r²SCAN+rVV10 gives an adsorbed Cl monomer on clean α-Al2O3(0001) (remark: this method missed its lab check on barriers; may depend on the cell and k-mesh) a hopping diffusion barrier in the easiest direction of 1.012 eV.
transition-state theory with Eckart tunneling on CCSD(T)//ωB97X-D3(BJ) predicts that the addition OsO4(g) + H2O(g) → OsO3(OH)2(g) (remark: not checked against measurements; may be far slower at low pressure; its basis overbinds saddles with such heavy atoms, so the barrier is probably too low) has a log10 of the rate constant in cm³ molecule⁻¹ s⁻¹ (100 °C, high-pressure limit) of -28.7, a log10 of the rate constant in cm³ molecule⁻¹ s⁻¹ (200 °C, high-pressure limit) of -25.4, a log10 of the rate constant in cm³ molecule⁻¹ s⁻¹ (300 °C, high-pressure limit) of -23.2 and a log10 of the rate constant in cm³ molecule⁻¹ s⁻¹ (400 °C, high-pressure limit) of -21.5.
r²SCAN predicts that a Zn atom (with a share of the trapped electrons; neighbours O at 1.91 and 1.93 Å; nearest metal In at 2.62 Å; 4.95 Å from the defect) at interstitial H (charge -1; as a hydroxyl; nearest metals In at 2.6 Å, Zn at 2.6 Å, Ga at 2.7 Å, Ga at 2.8 Å and In at 3.0 Å) in amorphous form of InGaZnO4 (remark: not checked against measurements; a learned potential made the glass; metals trap two of the electrons, and in HSE06 such forms are almost never as stable as charge +1; includes a lasting rearrangement of the glass; without the cell's charged background, about 0.2 eV higher per unit of positive charge; with the core hole its sign may differ) has an initial-state Zn 1s binding-energy shift (relative to its element's mean in the defect-free film) of 0.79 eV and an initial-state Zn 1s binding-energy shift (relative to the same atom without the defect) of 0.84 eV.
r²SCAN+rVV10 predicts that a free-standing (110) film of 12 cation layers cut from monoclinic (P21/c) HfO2 (bare) (remark: not checked against measurements) has a mean cation Bader charge in cation layer 1 (counted from the surface, mean of both faces) of 2.58 e, a mean cation Bader charge in cation layer 2 (counted from the surface, mean of both faces) of 2.63 e, a mean cation Bader charge in cation layer 3 (counted from the surface, mean of both faces) of 2.65 e, a mean cation Bader charge in cation layer 4 (counted from the surface, mean of both faces) of 2.65 e, a mean cation Bader charge in cation layer 5 (counted from the surface, mean of both faces) of 2.65 e and a mean cation Bader charge in cation layer 6 (counted from the surface, mean of both faces) of 2.65 e.
HSE06 predicts that the Pb_Ga defect in GaN (net spin 1 μB at charge 0 and 0 μB at charge -1) has a mass-weighted displacement ΔQ between the charge states (0/-1) of 1.73 amu^½ Å and a largest displacement of an atom between the charge states (0/-1) of 0.24 Å.
scalar-relativistic r²SCAN predicts that a free pair of neutral calcium and strontium atoms (lowest electronic state found, positive if the Sr end is positive) has a dipole moment (3.25 Å apart) of 0.75 D, a dipole moment (3.5 Å apart) of 0.81 D, a dipole moment (3.75 Å apart) of 0.36 D and a dipole moment (4 Å apart) of 0.32 D.
HSE06 gives interstitial hydrogen in amorphous indium gallium zinc oxide (In:Ga:Zn = 1:4:1) (mean over 6 sites with 1 Ga around the site, Fermi level at the conduction band minimum, against ½H2) (remark: a learned potential made the glass; not checked against measurements) a formation energy (charge -1, counting only the hydride at -1) of 0.56 eV.
r²SCAN+rVV10 predicts that Mg-doped wurtzite ZnO with Mg on 50% of cation sites ((0001) film at -1% biaxial strain, one quasi-random Zn24Mg24O48 cell, single domain) (remark: not checked against measurements) has an elastic constant C11 of 211 GPa, an elastic constant C12 of 124 GPa, an elastic constant C13 of 108 GPa, an elastic constant C33 of 207 GPa and an elastic constant C44 of 43 GPa.
PBE0-D3(BJ)//ωB97X-D3(BJ) predicts that the gas-phase dissociative electron attachment e⁻ + tBuSH → tBu⁻ + SH (parent molecule: tert-butanethiol) (remark: not checked against measurements) has a thermochemical threshold energy at 0 K of 3.14 eV.
scalar-relativistic r²SCAN gives a free pair of neutral vanadium and rhodium atoms (lowest electronic state found, the interaction energy over the bare nuclei's repulsion) (remark: not checked against measurements; r2SCAN's free V atom has a configuration that isn't the lowest in CCSD(T)) a screening function (1.5 Å apart) of 0.000277, a screening function (1.6 Å apart) of -5.63e-05 and a screening function (1.8 Å apart) of -0.000373.
ωB97M-V//ωB97X-D3(BJ) predicts that the gas-phase dissociation HfCl(NMe2)⁻ → HfCl⁻ + NMe2 (remark: not checked against measurements) has a dissociation energy at 0 K of 4.26 eV.
B2GP-PLYP-D3(BJ)//ωB97X-D3(BJ) predicts that the IrCl + Br⁻ channel of DEA to gaseous IrClBr (remark: not checked against measurements) has a thermochemical threshold energy at 0 K of 0.19 eV.
r²SCAN predicts that an O atom (bonded to 1 In and 2 Ga; 2.79 Å from the defect) at an O vacancy holding two H (charge +2; as one H on metal and a hydroxyl; the missing O was bonded to 1 In and 2 Ga; nearest metals Ga at 1.8 Å, Ga at 1.9 Å, In at 2.4 Å, Ga at 3.4 Å and In at 3.8 Å) in amorphous In-Ga-O with In:Ga = 1:1 (remark: not checked against measurements; a learned potential made the glass; without the cell's charged background, about 0.2 eV higher per unit of positive charge; with the core hole its sign may differ) has an initial-state O 1s binding-energy shift (relative to its element's mean in the defect-free film) of 0.46 eV and an initial-state O 1s binding-energy shift (relative to the same atom without the defect) of 0.32 eV.
PBEsol on r²SCAN geometries gives the model's 36 Ti atoms bonded to six N in the electrode in a stack of TiN(001)/HfO2(010)/TiN(001) heterostructure with HfO2 in the monoclinic phase (remark: atoms' shifts narrowly missed their lab check; one small model of the interface; the stack has a lower, rebuilt form) a mean initial-state Ti 2p binding-energy shift (relative to the mean line inside the electrode) of -0.10 eV, a lowest initial-state Ti 2p binding-energy shift (relative to the mean line inside the electrode) of -0.26 eV and a highest initial-state Ti 2p binding-energy shift (relative to the mean line inside the electrode) of 0.03 eV.
r²SCAN with half a core hole predicts that an O atom (neighbours Zn at 2.04 Å (which has 4 O), In at 2.15 Å (5 O), In at 2.18 Å (5 O), In at 2.26 Å (6 O)) in amorphous In-Zn-O with In:Zn = 1:3 (defect-free, quenched sample 4, 1 eV broadening, energy scale calibrated to ZnO's measured peak) (remark: not checked against measurements; a learned potential made the glass) has a peak cross-section of the O K-edge absorption (1st of 3 peaks) of 1.31 Mb, a peak cross-section of the O K-edge absorption (2nd of 3 peaks) of 0.95 Mb and a peak cross-section of the O K-edge absorption (3rd of 3 peaks) of 0.41 Mb.
PBE0-D3(BJ) gives gaseous Sr(iPr-amd)2 (iPr-amd: N,N'-diisopropylacetamidinato) a dipole moment of 0.02 D, a HOMO energy of -5.23 eV, a calculated HOMO-LUMO gap of 4.73 eV, a zero-point energy of 1276.1 kJ/mol, a standard entropy at 298 K of 769 J/(mol K) and a harmonic wavenumber of the strongest infrared band of 1556 cm-1.
LAK + defect scattering theory gives the C_i defect in TiSi [Pnma, No. 62] (remark: not checked against measurements; only the initial slope, as a whole at.% may add far less; another form has nearly the same energy) a residual resistivity in the dilute limit (averaged over directions) of 34.8 μΩ cm per at.%.
ωB97M-V//ωB97X-D3(BJ) gives the gas-phase dissociation AcOtBu → CH3C(O)OC(CH3)2 + CH3 (parent molecule: tert-butyl acetate) (remark: not checked against measurements) a bond dissociation energy at 0 K of 3.75 eV.
rev-vdW-DF2 with spin-orbit coupling gives a vertical heterojunction of single-layer WS2 over single-layer MoS2 in parallel AbA BcB stacking (sites lettered from the bottom, anions in capitals, strained to a common lattice, doped by two symmetric gates, carriers at 300 K, atoms held fixed) (remark: not checked against measurements) a share of the carriers on layer 1 from the bottom with 3×10¹³ holes per cm² of 0.40, a share of the carriers on layer 2 from the bottom with 3×10¹³ holes per cm² of 0.60, a share of the carriers on layer 1 from the bottom with 1×10¹³ holes per cm² of 0.39, a share of the carriers on layer 2 from the bottom with 1×10¹³ holes per cm² of 0.61, a share of the carriers on layer 1 from the bottom with 0.3×10¹³ holes per cm² of 0.38 and a share of the carriers on layer 2 from the bottom with 0.3×10¹³ holes per cm² of 0.62.
r²SCAN gives a Ga atom (bonded to 5 O; 3.64 Å from the defect) at interstitial H (charge -1; as a hydroxyl; nearest metals Zn at 2.5 Å, In at 2.7 Å, In at 2.7 Å, In at 2.9 Å and Ga at 3.1 Å) in amorphous In-Ga-Zn-O (In:Ga:Zn = 4:2:3) (remark: such values missed their lab check; a learned potential made the glass; it may ionize in a larger cell; metals trap two of the electrons, and in HSE06 such forms are almost never as stable as charge +1; the sign means little, as η is near 1) a quadrupole coupling C_Q of ⁷¹Ga of -11.5 MHz and a field-gradient asymmetry η of 0.94.
scalar-relativistic r²SCAN gives a free pair of neutral silver and osmium atoms (lowest electronic state found, relative to the separate atoms) (remark: not checked against measurements; lacks spin-orbit coupling, which matters here) an interaction energy (1.8 Å apart) of 6.332 eV, an interaction energy (2 Å apart) of 1.385 eV, an interaction energy (2.2 Å apart) of -0.696 eV and an interaction energy (2.4 Å apart) of -1.418 eV.
HSE06 gives an Al atom (bonded to 6 O at 1.91 to 2.01 Å; 1.0 Å into the amorphous Al2O3 from the interface) in a stack of o-HfO2(100) on a-Al2O3 (remark: one small model of the interface) an intrinsic-atomic-orbital (IAO) charge of Al (ground state) of 1.24 e.
rev-vdW-DF2 gives Sb substituting for one Pt atom at a depth of 4.6 Å in Pt(111) a height of Sb above the clean surface's top atoms of -4.50 Å, a displacement of Sb from the lattice site of 0.07 Å, a distance from Sb to the nearest Pt of 2.78 Å, a Bader charge of Sb of 1.09 e and a largest displacement of a host atom of 0.09 Å.
r²SCAN-D4//PBE0-D3(BJ) predicts that the gas-phase reaction Hf(NEtMe)4 + HF → HfF(NEtMe)3 + HNEtMe (remark: not checked against measurements) has a reaction enthalpy at 298 K of -133.0 kJ/mol.